Simulation summary

CuPt-ordered GaAlAs2 (R3m), +1.5% biaxial strain in the (0001) plane
functional: SevenNet-0 (machine-learned potential)
strain energy: 4.056 meV/atom
direction-averaged in-plane stress σ_ip (positive for tension): 1.783 GPa

YV₂Ge₂ (I4/mmm, tetragonal)
functional: PBEsol
incompressibility: 131 GPa

AuInTe₂ (I-42d, tetragonal), keeping the AgInTe₂ lattice
functional: r2SCAN
lowest Γ-point phonon frequency excluding acoustic modes (imaginary reported as negative): 16.32 cm-1

RuCuAl (Fmmm)
functional: HSE06
enthalpy of formation: -0.1 eV per atom

ScIn₂GaO₆ (P-6m2, hexagonal)
functional: PET-OMat-S (machine-learned potential)
lowest Γ-point phonon frequency excluding acoustic modes (imaginary reported as negative): 75.94 cm-1
average lattice thermal conductivity at room temperature: 10.13 W/(m K)
κ_ph(300 K) perpendicular to the c axis: 11.09 W/(m K)
phonon thermal conductivity along the c-axis at room temperature: 8.197 W/(m K)
isotopically pure lattice thermal conductivity κ_pure at room temperature, averaged over x, y and z: 10.15 W/(m K)

LaCuSe₂ (R-3m, rhombohedral)
functional: HSE06
calculated E_g^dir: 3.414 eV

ordered AlP₀.₇₅Sb₀.₂₅ (Amm2, orthorhombic), [100] axis strained uniaxially by +2%
functional: PBEsol
calculated electronic band gap: 0.5 eV

Al5P2As2Sb (Imm2), at 4 GPa
functional: HSE06
calculated electronic band gap: 1.4 eV